Computed values

crystal; symmetry; theory; remark; result
AuCoMn2; #123; DFT (PBEsol); not the ground state; "electronic DOS in a window of about ±0.2 eV centered on the Fermi energy 0.503 states/eV per atom; mean Fermi speed 4.581 10⁵ m/s; DOS spin polarization near E_F -17.69 %; max. atomic spin moment m_s 3.371 μB"
TiTaCN; #160; AM05; -; "electronic DOS in a window of about ±0.2 eV centered on the Fermi energy 0.325 states/eV per atom; mean Fermi speed 6.784 10⁵ m/s"